With vdW-DF2, we obtain for MgCd₂SeSTe (space group Cm, monoclinic) a formation enthalpy of -0.8 eV atom⁻¹.
Calculations on MgCdIn₄O₈ (space group F4̄3m, cubic) with PET-MAD-S 1.6 (machine-learned potential) yield a mean atomic volume of 13 Å³ per atom.
With DFT (LDA), we obtain for CuZnGa (space group P-62m) a DOS within ~0.2 eV of E_F of 0.221 states/eV per atom.
Calculations on In₂CuGa₃O₆ (space group C2/m, monoclinic) (-3% biaxial strain in the (001) plane) with DFT (LDA) yield a DOS within ~0.4 eV of E_F of 0.219 states/eV per atom.
Calculations on Zr₂Zn₂GaAl (space group P6̄m2, hexagonal) with DFT (PBEsol) yield a mean atomic volume of 17 Å³ per atom.
Calculations on Cd₃HgS₂Se₂ (space group R3m, rhombohedral) with hybrid DFT (HSE06) yield a lowest zone-centre optic mode frequency (negative when imaginary) of 25.81 1/cm.
With PET-OMAD-S (machine-learned potential), we obtain for LaMgSi (space group I4₁md, tetragonal) a lowest zone-centre optic mode frequency (negative when imaginary) of 58.34 1/cm.
With DFT (r2SCAN), we obtain for ZnCo3Ge2 (space group P6/mmm) a mean atomic volume of 14 Å³ per atom.
With DFT (r2SCAN), we obtain for TiIrAgGa (space group F-43m) a formation enthalpy of -0.4 eV atom⁻¹.
With DFT (PBEsol), we obtain for CGe₃Si (space group Imm2, orthorhombic) a DOS within ~0.2 eV of E_F of 0.099 states/eV per atom, a shear modulus (VRH average) of 62.19 GPa, a Young's modulus (Voigt–Reuss–Hill average) of 154.2 GPa, a Hill-averaged Poisson ratio of 0.240, a Vickers hardness H_V from an empirical formula of 9.390 GPa and a polycrystalline longitudinal elastic wave velocity v_l of 6.088 km s⁻¹.
Calculations on half-Heusler HfIrAs (space group F4̄3m, cubic) with DFT (r2SCAN) yield a mean atomic volume of 19 Å³ per atom.
Calculations on barium fluorosilicate (space group R3̄m, rhombohedral) with DFT (PBEsol) (remark: without LO-TO splitting) yield a highest optical phonon frequency at Γ of 699 1/cm.
With optB88-vdW, we obtain for PtS6F2 (space group C2/m) a lowest zone-centre optic mode frequency (negative when imaginary) of 55.85 1/cm.
With DD-PBE0, we obtain for Mg6SeS5 (space group P-62m) a computed electronic band gap of 4.6 eV.
With hybrid DFT (HSE06), we obtain for CsHO (space group Cmc2₁, orthorhombic) a computed electronic band gap of 5.3 eV.
Calculations on VRh (space group Pm3̄m, cubic) with DFT (r2SCAN) (remark: doubtful: the cell is unstable against strain in DFT) yield a C11 of 191.5 GPa, a C12 of 224.7 GPa and a C44 of 97.86 GPa.
Calculations on Al₃BN₄ (space group P4̄3m, cubic) (+0.5% biaxial strain in the (110) plane) with DFT (r2SCAN) yield a computed electronic band gap of 3.9 eV.
Calculations on 2H-tantalum(IV) sulfide (+1.5% biaxial strain in the (0001) plane) with r2SCAN+D3(BJ) yield an out-of-plane strain ε_⊥ for the (0001) orientation of -0.412 %.
With DFT (r2SCAN), we obtain for AgSbSe (space group Pnma, orthorhombic) a formation enthalpy of -0.1 eV atom⁻¹.
Calculations on Ti₃MoGe₂ (space group P3̄m1, trigonal) with rev-vdW-DF2 yield a DOS within ~0.2 eV of E_F of 0.737 states/eV per atom.
With MACE-MPA-0+D3(BJ) (machine-learned potential), we obtain for Sc₃AlGeO₈ (space group Cm, monoclinic) a mean atomic volume of 11 Å³ per atom.
Calculations on CsKLiInCl₆ (space group P3m1, trigonal) with PET-OMat-S (machine-learned potential) yield a formation enthalpy of -1.8 eV atom⁻¹.
With DFT (r2SCAN), we obtain for Hg5S2SeTe2 (space group R3m) a formation enthalpy of -0.2 eV atom⁻¹.
Calculations on Ag₃AuAl₄ (space group I4mm, tetragonal) with DFT (r2SCAN) yield a mean atomic volume of 16 Å³ per atom.
With DFT (PBEsol), we obtain for MoPdSe4 (space group P21/c) a formation enthalpy of -0.3 eV atom⁻¹.
Calculations on HfZr₃Pt₂N₂ (space group P3m1, trigonal) with r2SCAN+rVV10 yield a DOS within ~0.2 eV of E_F of 0.706 states/eV per atom.
With DD-PBE0, we obtain for As₄SiS₈ (space group F4̄3m, cubic) (at 1 GPa) a computed lowest direct band-gap energy E_dir of 2.210 eV.
With r2SCAN+D4, we obtain for anticotunnite lithia (-1% uniaxial strain along [010]) an energy difference ΔE with respect to the unstrained lattice of 0.400 meV/atom and an applied uniaxial stress (σ > 0 for tension) of -1.727 GPa.
With r2SCAN+D3(BJ)-ATM, we obtain for CaTlO₆I (space group P312, trigonal) a formation enthalpy of -1.3 eV atom⁻¹.
With DFT (r2SCAN), we obtain for Ca3PIBr2 (space group P4/mmm) a mean atomic volume of 31 Å³ per atom.
Calculations on Na₄ZnAs₂ (space group R3̄m, rhombohedral) (-2.4% biaxial strain in the (0001) plane) with DFT (r2SCAN) yield a lowest zone-centre optic mode frequency (negative when imaginary) of 43.10 1/cm.
Calculations on Zr₂PtAl₃ (space group P3m1, trigonal) with DFT (PBEsol) yield a mean atomic volume of 18 Å³ per atom.